| Compound | Symmetry | System | Functional | Remark | Result |
|---|---|---|---|---|---|
| Pt4Co3WMo | No. 8 | - | PET-OMat-S (machine-learned potential) | - | cell volume per atom 13.9 Å³/atom |
| Al4PtPd9 | No. 1 | middle pair | DFT-r2SCAN | doubtful: the reference from which the result counts may be unsound | pair binding energy (negative = bound) -0.005 eV |
| CsSrCO3F | Amm2 | K substituting for Sr, 1 in 4 | DFT-r2SCAN | - | total spin magnetic moment of the cell 0.999 μ_B; maximum local spin moment 0.109 μ_B |
| Sn2Fe3Ge | No. 191 | As dopant on a Ge site, on 1 of 6 sublattice sites | DFT-PBEsol | not the ground state | electronic DOS in a window of about ±0.4 eV centered on the Fermi energy 0.922 states/eV per atom; spin polarization near the Fermi level -41.83 %; total spin magnetic moment of the cell 27.73 μ_B; maximum local spin moment 1.617 μ_B |
| MoZrN2 | No. 62 | - | DFT-HSE06 | - | electronic DOS in a window of about ±0.4 eV centered on the Fermi energy 0.237 states/eV per atom |
| CaAu2In2 | I4/mmm | (100) surface, 8.6 Å film | WC | - | WF 3.91 eV |
| Pd2Ca2Si | No. 43 | neutral Si-site vacancy, 30-atom cell, μ_i = μ_i(pure element) | DFT-PBEsol | - | defect formation energy 2.51 eV |
| Ca2Rh3AlSi4 | P-4m2 | neutral Ca interstitial, 30-atom cell | optPBE-vdW | - | electronic DOS in a window of about ±0.4 eV centered on the Fermi energy 0.440 states/eV per atom |
| Pd2TeSe6 | No. 162 | - | DFT-r2SCAN | - | cell volume per atom 22.0 Å³/atom |
| ordered In0.75Al0.25Sb0.25As0.75 | No. 38 | - | LAK | - | CBM effective mass 0.06 mₑ |
| AlCu2Co | No. 12 | - | r2SCAN+rVV10 | - | electronic DOS in a window of about ±0.2 eV centered on the Fermi energy 0.421 states/eV per atom; average v_F 4.820 10⁵ m/s; spin polarization near the Fermi level -16.28 %; maximum local spin moment 1.166 μ_B |
| InAu2Pd | No. 119 | neutral Pd on the In site, supercell of 32 atoms | DFT-r2SCAN | - | electronic DOS in a window of about ±0.4 eV centered on the Fermi energy 0.335 states/eV per atom |
| GaIn5P4Sb2 | No. 21 | neutral In-site vacancy (site 3 of 3), supercell of 24 atoms | DFT-r2SCAN | - | average outward movement of the atoms coordinating the defect site -0.150 Å; maximum atomic displacement in the host lattice 0.199 Å |
| SrPo | Fm-3m | As substituting for Po, 1 in 16 | TM | doubtful | total spin magnetic moment of the cell 0.250 μ_B; maximum local spin moment 0.069 μ_B |
| Pd4La3SrAs4 | No. 12 | - | DFT-HSE06 | - | electronic DOS in a window of about ±0.4 eV centered on the Fermi energy 0.188 states/eV per atom; energy relative to the composition-weighted average of LaPdAs and SrPdAs in their P63/mmc forms -12.12 meV atom⁻¹ |
| Cu2NiCo | No. 156 | (11-20) face, film 5.0 angstroms in thickness | DFT-r2SCAN | - | E_surf 2.17 J m⁻² |
| Nb2Ta | - | (001)-oriented slab, roughly 10 Å in thickness, outermost Nb sites occupied by Ni | DFT-r2SCAN | - | WF 4.65 eV |
| Al3Ga2Mg2 | No. 12 | - | DFT-r2SCAN | - | a 9.509 Å; lattice constant b 4.019 Å; lattice constant c 6.679 Å; calculated density 3.511 g/cc; mean nearest-neighbour distance 2.625 Å; β (conventional cell) 94.74 ° |
| Al4Cu2Co | No. 166 | neutral Al on the Cu site, supercell of 28 atoms | DFT-HSE06 | - | total spin magnetic moment of the cell 4.773 μ_B; maximum local spin moment 1.565 μ_B |
| IrRuLaB2 | No. 119 | (100) face, film 5.9 angstroms in thickness | DFT-PBEsol | - | E_surf 2.39 J m⁻² |
| Ag2AuSiSe4 | No. 121 | Sb dopant on a Si site, on 1 of 4 sublattice sites | BLYP | - | electronic DOS in a window of about ±0.4 eV centered on the Fermi energy 0.470 states/eV per atom |
| TiNi5 | F-43m | - | SevenNet-l3i5 (machine-learned potential) | - | heat of formation -0.28 eV/atom |
| MoV2Ge6 | No. 21 | (001) face, film 13.2 angstroms in thickness | DFT-PBEsol | - | magnetization M 0.16 Bohr magnetons per atom |
| ZnAu2Ca2 | No. 127 | (100) face, film 3.7 angstroms in thickness | DFT-r2SCAN | doubtful | electronic DOS in a window of about ±0.2 eV centered on the Fermi energy 0.508 states/eV per atom |
| Sn2Se3 | R-3c | - | DFT-HSE06 | - | theoretical VBM–CBM gap 0.00 eV |
| AlZr4As | No. 124 | neutral interstitial N, 24-atom cell, μ_i = μ_i(pure element) | DFT-PBEsol | - | defect formation energy -1.80 eV |
| Na2Te3Mo3O16 | No. 5 | neutral interstitial Li, 24-atom cell, μ_i = μ_i(pure element) | r2SCAN-L | doubtful: it includes the strain energy of another functional's geometry | defect formation energy -1.57 eV |
| BiAlSr2O6 | No. 14 | neutral Bi-site vacancy, supercell of 40 atoms | GW (G0W0 from r2SCAN) | - | theoretical HOMO-LUMO energy gap ΔE_HL 0.832 eV |
| A15 wolfram | - | (110) face, film 11.6 angstroms in thickness | DFT-PBEsol | - | electronic DOS in a window of about ±0.2 eV centered on the Fermi energy 0.828 states/eV per atom |
| CoUP2 | No. 129 | (100) face, film 3.6 angstroms in thickness | DFT-PBEsol | - | WF 4.41 eV |
| CoHfGe | No. 129 | neutral Co-site vacancy, 24-atom cell, μ_i = μ_i(pure element) | WC | doubtful: it includes the strain energy of another functional's geometry | defect formation energy 1.40 eV |
| Ta2MgSe2S2 | No. 58 | - | SOGGA | - | heat of formation -1.10 eV/atom |